Calculated properties

Task: estimate the r²SCAN+rVV10 + spin-orbit coupling result for Co on Hf's site in free-standing monolayer 1T-HfSe2 (remark: such values missed their lab check).
Answer: transition level above valence band (-1/-2) 0.85 eV, transition level below conduction band (-1/-2) -0.07 eV and transition level relative to the vacuum level (-1/-2) -4.87 eV